DFT results

A (11-20) slab of N-phase NaNbO3 (10.8 Å thick film) was studied in HSE06@PBE, where its conduction band minimum below the vacuum level equals 3.17 eV. Within DFT-PBE, an isolated sheet of BN is found to have a conduction band minimum below the vacuum level of 1.15 eV.